{"formula": "H2O adsorbed on the (211) face of rhodium already covered with 1.7 cyclopentadienyl ligands per square nanometer", "case": "supercell area of 1.78 nm²", "xc": "rev-vdW-DF2", "remark": "the search may have missed a lower arrangement of the layer", "minimum bond length from adsorbed-species oxygen to surface rhodium [Å]": 2.33, "maximum O-H bond length within the adsorbate [Å]": 0.99}